First-principles data

| crystal | symmetry | theory | remark | result |
|---|---|---|---|---|
| K4Mg4As2BiSb | I4mm | PBEsol | doubtful | mean high-frequency relative permittivity 7.883; orientationally averaged refractive index in the long-wavelength limit 2.808 |
| SnPb5O8 | P-1 | r²SCAN+rVV10 | doubtful | harmonic mean of the directional hole effective masses 1.900 m₀ |